DFT results

Calculations on the etch step (*O)2SiF2 + HCl(g) → (*O)SiClF2 + *OH (HCl breaking the Si-O back bond; once the site has reacted with 1 HF) on α-cristobalite SiO2(101) at 4.9 NH2/nm² (1.63 nm² surface cell) with HSE06-D3(BJ)//r2SCAN+rVV10 with a ωB97M-V cluster correction (remark: r2SCAN+rVV10 missed its lab check on barriers; a proton is already shared or passed in the adsorbed state; the surface is metastable, as it has a lower form) yield an energy barrier from the adsorbed reactants to the transition state of 1.61 eV and an overall reaction barrier, taken as the greatest climb from any state to one after it of 1.61 eV.